According to dielectric-dependent r²SCAN hybrid on r²SCAN geometries, substitutional Sn on the Si site at the 30° Shockley partial dislocation in Si (elemental silicon) (Fd-3m, No. 227) (Burgers vector 1/6⟨112⟩, line along ⟨110⟩, glide plane (111), core structure: glide set, with its core atoms paired along the line, one defect per 15.4 Å of line) (remark: the same calculation in r2SCAN missed its lab check) has a binding energy to the dislocation in charge state 0 (positive = attractive) of 0.33 eV.